{"formula": "Mn5Os2Ga", "sg": "P-4m2", "xc": "r²SCAN", "μ_0M (r2SCAN) [T]": 0.51, "magnetocrystalline anisotropy field from self-consistent r2SCAN calculations [T]": 67.5, "(BH)max upper limit (r2SCAN, self-consistent) [kJ/m³]": 51, "self-consistent magnetic hardness factor κ at the r2SCAN level": 8.16}
{"formula": "Cr2 O12 Si5", "sg": "F222, #22", "xc": "r²SCAN+U", "computed minimum vertical gap between the valence and conduction bands [eV]": 2.54}
{"formula": "TiVO3 (titanium vanadium oxide)", "sg": "R-3, #148", "xc": "r²SCAN+U", "formation energy [eV atom⁻¹]": -2.90}
{"formula": "MgAl2RuO6 (magnesium aluminum ruthenium oxide)", "sg": "R-3, #148", "xc": "r²SCAN", "shear elastic modulus [GPa]": 117, "Young's modulus E [GPa]": 299}
{"formula": "Ba2Ti2Te5", "sg": "P-1", "xc": "r²SCAN", "density [g/cm³]": 5.51, "E_hull (compound itself excluded from the hull) [meV/atom]": 123, "cohesive energy per atom [eV atom⁻¹]": 4.05}
{"formula": "manganese monoboride (MnB)", "sg": "Cmcm, #63", "case": "double counting: fixed, bands: r2scan, kelvin: 600", "xc": "r²SCAN+DMFT at 600 K with a fixed double counting", "share of the density of states projected onto magnetic ions at the poorer gap edge in dynamical mean-field theory (0 if there is no gap or a wide band sets it) [%]": 0.00}
{"formula": "C1 Cr6 N3", "sg": "R3, #146", "case": "(10-14) surface, spin-unpolarized", "xc": "GGA-PBEsol", "surface energy [J m⁻²]": 2.64}
{"formula": "Ba2ZrMoO6 (barium zirconium molybdenum oxide)", "sg": "P4/mmm, #123", "xc": "r²SCAN+U", "shear elastic modulus [GPa]": 97, "Young's modulus E [GPa]": 245}
{"formula": "W2FePd", "sg": "P-1", "xc": "r²SCAN", "largest atomic magnetic moment [μ_B]": 3.29, "abs((N_↑ − N_↓)/(N_↑ + N_↓)) at E_F [%]": 34}
{"formula": "MgTiTa2N4 (magnesium titanium tantalum nitride)", "sg": "Pmma, #51", "xc": "r²SCAN", "density [g/cm³]": 10.16, "E_hull (compound itself excluded from the hull) [meV/atom]": -1, "cohesive energy per atom [eV atom⁻¹]": 6.72, "electronic density of states at the Fermi level N(E_F) [per eV per atom]": 0.06}
{"formula": "Ga2 S1 Se2", "sg": "Cc, #9", "case": "(021) surface", "xc": "r²SCAN+rVV10", "surface energy [J m⁻²]": 0.63}
{"formula": "MoCrB4 (molybdenum chromium boride)", "sg": "P3m1, #156", "xc": "r²SCAN", "formation energy [eV atom⁻¹]": -0.36}
{"formula": "SrSn2As2 (strontium tin arsenide)", "sg": "R-3m, #166", "xc": "r²SCAN with spin-orbit coupling", "E_inv (r2SCAN, negative for inverted bands) [eV]": -0.05}
{"formula": "Li2Hf4V3N9 (lithium hafnium vanadium nitride)", "sg": "C2/m, #12", "xc": "r²SCAN", "formation energy [eV atom⁻¹]": -1.58}
{"formula": "As1 Ca2 N3", "sg": "Cmc21, #36", "xc": "r²SCAN", "computed minimum vertical gap between the valence and conduction bands [eV]": 3.14}
{"formula": "Al6 La6 O35 Re2 Sr9 Tc2", "sg": "C2/m, #12", "xc": "r²SCAN", "volume [Å³/atom]": 12.5}
{"formula": "half-Heusler TaIrSn", "xc": "r²SCAN", "density [g/cm³]": 13.75, "cohesive energy per atom [eV atom⁻¹]": 6.73}
{"formula": "CoZn2In intermetallic", "sg": "P42/mnm, #136", "xc": "r²SCAN", "volume [Å³/atom]": 16.9}
{"formula": "silver antimony sulfide (AgSbS2)", "sg": "Fd-3m, #227", "xc": "r²SCAN", "net spin moment [Bohr magnetons per atom]": 0.00}
{"formula": "aluminium oxyfluoride (AlOF)", "sg": "Pnma, #62", "xc": "HSE", "volume [Å³/atom]": 10.1}
{"formula": "Cr2Si (chromium silicide)", "sg": "P42/mmc, #131", "xc": "r²SCAN+rVV10", "volume [Å³/atom]": 11.6}
{"formula": "Sr3WTe5 (strontium tungsten telluride)", "sg": "Pmmm, #47", "xc": "r²SCAN", "remark": "the magnetic order is undecided", "net spin moment [Bohr magnetons per atom]": 0.00}
{"formula": "Ge1 H6 Mg1 O6", "sg": "P-1, #2", "xc": "HSE06+D3", "computed minimum vertical gap between the valence and conduction bands [eV]": 6.95, "density [g/cm³]": 3.27, "E_hull (compound itself excluded from the hull) [meV/atom]": -3}
{"formula": "GeO2", "sg": "Pa-3", "xc": "r²SCAN", "net spin moment [Bohr magnetons per atom]": 0.00}